Compound; Space group; Functional; Result
NiAl2TiO6; R3; r2SCAN meta-GGA; "mass per unit volume 4.61 g/cm³; energy relative to competing phases 35 meV atom⁻¹; cohesive energy (E_coh) 6.22 eV/atom"
Ge2 Pd1 V1; P2_1/m; r2SCAN meta-GGA; magnetic moment per atom 0.0 μB/atom